Q: What does DFT (PBEsol) give for HfTaAu(100) in P4/nmm, #129 (10.3 Å thick)?
A: The surface energy is 2.35 J/m2.

Q: What does hybrid DFT (HSE06) give for Al5In2GaSb4As4 in P1, #1?
A: The volume is 28.0 Å³/atom.

Q: What does MACE-MPA-0 (machine-learned potential) give for an I-on-Se substitution (site 1 of 2) in ScSe in P6_3/mmc, #194 (1 of 16 replaced)?
A: The substitution energy is 2.42 eV.

Task: estimate the hybrid DFT (HSE06) result for Zn25Cd2 in Cm (far pair) (remark: doubtful: the cells may differ in a second way, such as a distortion that only some of them made, so their differences needn't come from the stated change).
Answer: density of states within about 0.4 eV of the Fermi level 0.186 states/eV per atom

Task: estimate the r2SCAN+D3(BJ) result for an As-on-S substitution in GaSF in Pnnm, #58 (1 of 8 replaced) (remark: doubtful: the cell isn't fully relaxed).
Answer: net spin moment of the cell 1 μB and largest spin moment on one atom 0.436 μB

Q: What does rev-vdW-DF2 give for Pd5SnAs2 in Immm, #71 (remark: doubtful: it includes the strain energy of another functional's geometry)?
A: The energy of formation is -0.25 eV/atom.

Q: What does DFT (PBEsol) give for ZrTe2(010) in C2/m, #12 (3.9 Å thick)?
A: The calculated band gap is 0.48 eV.

Q: What does SOGGA give for BaSr3Sn2Te6 in P1, #1 (remark: doubtful: it includes the strain energy of another functional's geometry)?
A: The energy of mixing from Ba2SnTe3 and Sr2SnTe3 in the C2/c structure is 6.299 meV/atom.

Task: estimate the DFT (PBEsol) result for CoCuAl3 in R3m, #160.
Answer: lattice constant a 2.731 Å and lattice constant c 31.57 Å

Task: estimate the hybrid DFT (HSE06) result for ScSbO3 in R3m.
Answer: lattice constant a 5.845 Å, lattice constant c 7.510 Å, density 4.814 g/cm³, mean distance to the nearest neighbour 2.001 Å and mean distance from Sb to its 3 nearest neighbours 1.995 Å

Task: estimate the HISS+SOC result for SrMg2PtGa(100) in I4mm, #107 (8.7 Å thick).
Answer: density of states within about 0.2 eV of the Fermi level 0.448 states/eV per atom

Q: What does PET-OMAD-S (machine-learned potential) give for orthorhombic SrGe2?
A: The energy of formation is -0.52 eV/atom.

Q: What does SOGGA11 give for Ga substituting for Zn (site 1 of 2) in MgHgZn2Te4 in I-4 (1 in 8) (remark: doubtful)?
A: The substitution energy is 1.06 eV.

Q: What does PBEsol+DMFT give for CuTi2Bi3 in P-4m2?
A: The largest lasting moment of a d shell in the paramagnet is 0.302 μB and the largest instantaneous moment of a d shell is 1.704 μB.

Q: What does HISS give for a 2D slab of MgSn4ZnO6 in Cm, #8 (1-layer) (remark: doubtful)?
A: The ionization energy is 5.89 eV.

Q: What does DFT (r2SCAN) give for a Cu-on-Mg substitution in MgHfZn2 in Fm-3m, #225 (1 of 8 replaced)?
A: The substitution energy is 0.34 eV.